MACE-MPA-0 (machine-learned potential) gives MnIrCoSn (F-43m) an E_form of -0.15 eV per atom. MACE-MPA-0 (machine-learned potential) gives Ni2AuSn (P4/mmm) an E_form of -0.09 eV per atom. MACE-MPA-0 (machine-learned potential) predicts that ordered Sn₀.₅Ge₀.₅S₂ (P4̄2c, No. 112) has an E_form of -0.31 eV per atom. PET-OMat-S (machine-learned potential) predicts that Pd₁₀VTi (C2/m, No. 12) has an E_form of -0.36 eV per atom.